Computed values

* α-cristobalite SiO₂(101) surface with 4.9 single silanol groups per nm², band of the O-H stretch of weakly hydrogen-bonded OH bonded to Si (the higher in wavenumber of 2 such; one mode per cell) at the reacting site before the step In-O-H* + HfCl4 → In-O-HfCl3* + HCl (earlier: InMe3 binds at O-H and loses Me as CH4, then H2O replaces the grafted group's Me with OH, releasing CH4 (twice)), slab model with a cell area of 1.6 nm²: DFT-PBEsol mean length of the stretching bonds 0.979 Å